DFT results

LAK gives the tungsten titanium oxide WTiO4 in P2_1/c, no. 14 an average DOS within approximately ±0.4 eV of the Fermi level of 0.526 states/eV per atom.

PBEsol predicts that Ge7C in C2/m (+1.5% biaxial strain in the (001) plane) has an average DOS within approximately ±0.4 eV of the Fermi level of 0.130 states/eV per atom, an energy relative to the unstrained structure of 4.511 meV/atom and a mean in-plane normal stress in the tension-positive convention of 2.452 GPa.

PBEsol gives the lanthanum manganese silicide LaMn3Si2 in P6/mmm, no. 191 (spin-unpolarized) an average DOS within approximately ±0.4 eV of the Fermi level of 1.577 states/eV per atom and an energy difference ΔE with respect to the ferromagnetically initialised state of 199.2 meV per Mn atom.

r2SCAN predicts that the vanadium niobium oxide VNbO4 in I-4m2, no. 119 (ferromagnetically ordered) has an average DOS within approximately ±0.4 eV of the Fermi level of 0.314 states/eV per atom, a spin polarization P close to the Fermi level of 85.23 % and a max. atomic spin moment m_s of 1.791 μB.

r2SCAN gives S5 Se3 Ti4 in P3m1, no. 156 (P3m1-type order, 10% pairs of dissimilar atoms) an average DOS within approximately ±0.4 eV of the Fermi level of 0.265 states/eV per atom.

r2SCAN predicts that intermetallic NiCu7In4 in P-3m1, no. 164 (8 GPa) has an average DOS within approximately ±0.4 eV of the Fermi level of 0.241 states/eV per atom.

GFN1-xTB (tight binding) predicts that the niobium molybdenum rhenium sulfide Nb2MoReS8 in Pmm2, no. 25 (ε_[100] = +0.8%, uniaxial) has an average DOS within approximately ±0.4 eV of the Fermi level of 0.361 states/eV per atom, an energy relative to the unstrained structure of 0.445 meV/atom and a σ (uniaxial, tension positive) of 0.976 GPa.

PBE predicts that C5 Ge6 in C2/m, no. 12 has an average DOS within approximately ±0.4 eV of the Fermi level of 0.254 states/eV per atom.

revPBE predicts that C1 Pb1 Si1 Sn1 in Cm, no. 8 (0.5 GPa) has an average DOS within approximately ±0.4 eV of the Fermi level of 0.332 states/eV per atom.

r²SCAN+D3(BJ) predicts that B6N5Sb in Amm2 has an average DOS within approximately ±0.4 eV of the Fermi level of 0.130 states/eV per atom.

PBE gives Sb4 Si3 in P6_3, no. 173 an average DOS within approximately ±0.4 eV of the Fermi level of 0.198 states/eV per atom and a structural energy difference relative to the P63/m form of -24.80 meV/atom.

LDA gives manganese diselenide in Pa-3, no. 205 (remark: not the ground state) an average DOS within approximately ±0.4 eV of the Fermi level of 0.836 states/eV per atom, a spin polarization P close to the Fermi level of -86.29 % and a max. atomic spin moment m_s of 1.208 μB. Experiment gives MnSe2 (cubic, Pa-3) an ordered moment of 5 μB (for Mn, 4.2 K).

PBEsol gives HfWTi2O8 in Pm (+0.5% biaxial strain in the (001) plane) (remark: doubtful) an average DOS within approximately ±0.4 eV of the Fermi level of 0.424 states/eV per atom.

LDA gives CrTiCN in Pmmm (+1.5% shear strain between [010] and [001]) an average DOS within approximately ±0.4 eV of the Fermi level of 0.368 states/eV per atom and a max. atomic spin moment m_s of 1.841 μB.

optB88-vdW gives IrPtNi6Si8 in Pm (-1.2% biaxial strain in the (001) plane) an average DOS within approximately ±0.4 eV of the Fermi level of 0.280 states/eV per atom.

LDA gives the tungsten molybdenum tin selenide WMo2SnSe8 in P-6m2, no. 187 an average DOS within approximately ±0.4 eV of the Fermi level of 0.189 states/eV per atom.

LDA gives C1 Ge1 O4 in P4/nbm, no. 125 (remark: doubtful) an average DOS within approximately ±0.4 eV of the Fermi level of 0.464 states/eV per atom.

PBE predicts that the iron nickel boride FeNiB in Cm, no. 8 has an average DOS within approximately ±0.4 eV of the Fermi level of 0.764 states/eV per atom, a spin polarization P close to the Fermi level of -33.89 % and a max. atomic spin moment m_s of 2.103 μB.

PW91 gives Be12Ti in I4/mmm an average DOS within approximately ±0.4 eV of the Fermi level of 0.219 states/eV per atom.

PBEsol gives TaNbN2 in P3m1 (-1% uniaxial strain along [11-20]) an average DOS within approximately ±0.4 eV of the Fermi level of 0.187 states/eV per atom, an energy relative to the unstrained structure of 1.903 meV/atom and a σ (uniaxial, tension positive) of -5.564 GPa.

LDA gives Au8 S3 Se4 Te1 in P3m1, no. 156 (remark: doubtful) an average DOS within approximately ±0.4 eV of the Fermi level of 0.324 states/eV per atom.

LAK predicts that the hafnium tantalum titanium nitride Hf3TaTi2N6 in C2/m, no. 12 has an average DOS within approximately ±0.4 eV of the Fermi level of 0.409 states/eV per atom.

PBE gives YCrO4 in I41/a (+1% biaxial strain in the (001) plane) an average DOS within approximately ±0.4 eV of the Fermi level of 0.340 states/eV per atom, a spin polarization P close to the Fermi level of 96.98 %, a max. atomic spin moment m_s of 0.765 μB, an energy relative to the unstrained structure of 1.804 meV/atom and a mean in-plane normal stress in the tension-positive convention of 2.556 GPa.

PW91 predicts that rock-salt HfN in Fm-3m has an average DOS within approximately ±0.4 eV of the Fermi level of 0.301 states/eV per atom.